We ran r2SCAN on Ti3CSb in Imma and found that its density is 6.08 g/cm³, its energy above competing phases is 77 meV/atom, its cohesive energy is 5.54 eV/atom and its states at Fermi level is 0.58 per eV per atom.
When AgAlSnTe4 in I-4 is calculated with PBEsol, the density is 5.64 g/cm³ and the energy above competing phases is 40 meV/atom.
When MgNi2F6 in P4_2/mnm is calculated with r2SCAN+U, the density is 4.27 g/cm³ and the energy above competing phases is 2 meV/atom.
When Zr3Pd4Sb4 in P-43m is calculated with r2SCAN, the density is 7.79 g/cm³, the energy above competing phases is 21 meV/atom and the cohesive energy is 4.77 eV/atom.
We ran r2SCAN on In2GeTe in I-42d and found that its density is 5.45 g/cm³, its energy above competing phases is -12 meV/atom and its cohesive energy is 2.98 eV/atom.
We ran r2SCAN+U on hexagonal SrMnO3 in P6_3/mmc and found that its density is 5.42 g/cm³ and its energy above competing phases is -30 meV/atom.
We ran r2SCAN on Hf5TaOs4 in P4/mmm and found that its density is 17.28 g/cm³, its cohesive energy is 7.82 eV/atom and its states at Fermi level is 0.43 per eV per atom.
We ran r2SCAN on LiAsO3 in R3c and found that its density is 5.07 g/cm³, its energy above competing phases is 146 meV/atom and its cohesive energy is 4.16 eV/atom. In the lab, LiAsO3 (C2/c) shows a density of 3.66 g/cm³ (single crystal, pycnometry).
When CeAg8Te6 in R-3 is calculated with r2SCAN+rVV10, the density is 7.61 g/cm³, the energy above competing phases is 21 meV/atom and the cohesive energy is 3.33 eV/atom.
When La4Ru in I4_1/amd is calculated with r2SCAN, the density is 6.30 g/cm³, the energy above competing phases is -44 meV/atom, the cohesive energy is 4.65 eV/atom and the states at Fermi level is 1.03 per eV per atom.
When HfFeSb in Pnma is calculated with r2SCAN, the density is 10.90 g/cm³, the energy above competing phases is 117 meV/atom, the cohesive energy is 4.82 eV/atom and the states at Fermi level is 0.22 per eV per atom.
We ran r2SCAN+rVV10 on Sr2HfS4 in Pbam and found that its density is 4.64 g/cm³, its energy above competing phases is 30 meV/atom and its cohesive energy is 5.47 eV/atom.
We ran r2SCAN on WAl6Ge in P312 and found that its density is 5.56 g/cm³, its energy above competing phases is 119 meV/atom, its cohesive energy is 4.19 eV/atom and its states at Fermi level is 0.27 per eV per atom.
When Zr3Fe4Sn4 in Pnma is calculated with r2SCAN, the density is 8.11 g/cm³, the energy above competing phases is 61 meV/atom, the cohesive energy is 4.71 eV/atom and the states at Fermi level is 0.46 per eV per atom.
When BaYTl2 in P4/mmm is calculated with r2SCAN, the density is 8.14 g/cm³, the energy above competing phases is 18 meV/atom and the states at Fermi level is 0.63 per eV per atom.
When Na4CrO5 in P1 is calculated with r2SCAN+U, the density is 2.58 g/cm³ and the energy above competing phases is 16 meV/atom.
We ran r2SCAN+U on Ruddlesden–Popper Sr3V2O7 in I4/mmm (no spin) and found that its density is 5.37 g/cm³ and its states at Fermi level is 0.285 per eV per atom.
We ran r2SCAN on α-MnAs and found that its density is 6.21 g/cm³, its energy above competing phases is -66 meV/atom, its cohesive energy is 3.50 eV/atom and its states at Fermi level is 0.40 per eV per atom. Experiment gives it a density of 6.18 g/cm³.
When SmRhSn in P-62m is calculated with r2SCAN, the density is 9.50 g/cm³, the energy above competing phases is -76 meV/atom and the states at Fermi level is 0.80 per eV per atom.
We ran r2SCAN on Ti3NbC2 in R-3m and found that its density is 5.36 g/cm³, its energy above competing phases is 79 meV/atom, its cohesive energy is 6.63 eV/atom and its states at Fermi level is 0.74 per eV per atom.
When ScZr2N2 in Immm is calculated with r2SCAN, the density is 5.84 g/cm³, the energy above competing phases is 107 meV/atom, the cohesive energy is 6.60 eV/atom and the states at Fermi level is 0.57 per eV per atom.
We ran r2SCAN on TiWB2 in Amm2 and found that its density is 10.28 g/cm³, its energy above competing phases is 12 meV/atom, its cohesive energy is 7.07 eV/atom and its states at Fermi level is 0.18 per eV per atom.
We ran r2SCAN on KNiH3 in P6_3/mmc and found that its density is 2.68 g/cm³, its energy above competing phases is -17 meV/atom and its cohesive energy is 2.77 eV/atom.
When beta-Zn2V2O7 in C2/m is calculated with r2SCAN, the density is 4.30 g/cm³, the energy above competing phases is 23 meV/atom and the cohesive energy is 5.15 eV/atom.
When TiCu2P in I4_1/amd is calculated with r2SCAN, the density is 6.73 g/cm³, the energy above competing phases is 27 meV/atom, the cohesive energy is 4.60 eV/atom and the states at Fermi level is 0.50 per eV per atom.
We ran r2SCAN+rVV10 on PbGa2GeS6 in Fdd2 and found that its density is 4.30 g/cm³, its energy above competing phases is 33 meV/atom and its cohesive energy is 3.83 eV/atom. In the lab, PbGa2GeS6 (Fdd2) shows a density of 4.2537 g/cm³ (orthorhombic, calculated from X-ray cell).
When Ba3SrMg2Si4O14 in Cm is calculated with r2SCAN, the density is 4.12 g/cm³, the energy above competing phases is 1 meV/atom and the cohesive energy is 6.13 eV/atom.
When tetrataenite (FeNi) is calculated with r2SCAN, the density is 8.55 g/cm³, the energy above competing phases is -7 meV/atom, the cohesive energy is 4.75 eV/atom and the states at Fermi level is 0.61 per eV per atom. When FeNi (tetrataenite, P4/mmm) is measured, the density is 8.28 g/cm³.
We ran r2SCAN+U on Li5Ni5Sn2O12 in C2 and found that its density is 5.63 g/cm³ and its energy above competing phases is 16 meV/atom.
We ran r2SCAN on AgAlO2 in P63/mmc and found that its density is 6.29 g/cm³, its energy above competing phases is -59 meV/atom and its cohesive energy is 5.22 eV/atom.
When Sm4Cd3 in R-3 is calculated with r2SCAN, the density is 7.92 g/cm³, the energy above competing phases is 47 meV/atom and the states at Fermi level is 1.12 per eV per atom.
We ran r2SCAN+rVV10 on Li4SnSe4 in Pnma and found that its density is 3.78 g/cm³, its energy above competing phases is -2 meV/atom and its cohesive energy is 3.41 eV/atom. Experimentally, it has a density of 3.791 g/cm³ (orthorhombic, single crystal, calculated from X-ray cell).